Calculated properties

r2SCAN+rVV10 run on NH2- and NH-covered beta-phase Si3N4(0001) (6.0 and 6.0 per nm², respectively), N atom (in Cl5H5HfN3Si2; bonded to 2 H, Si and Hf; donating an H bond to Cl) of the adsorbed product of the step Hf-N-H* + Si2Cl6 → Hf-N-Si(SiCl3)Cl2* + HCl (earlier: HfCl4 binds at N-H and loses Cl as HCl, then NH3 replaces the grafted group's Cl with NH2, releasing HCl (three times); SiCl3 = trichlorosilyl), surface coverage 0.67 nm⁻² (remark: the product may have lower forms) finished: bond length N-H = 1.02 Å, bond length N-Si = 1.91 Å, bond length N-Hf = 2.30 Å, hydrogen-bond length from H to its acceptor (donated to Cl) = 2.49 Å, height above the adsorbate-free surface's top heavy atom = 2.6 Å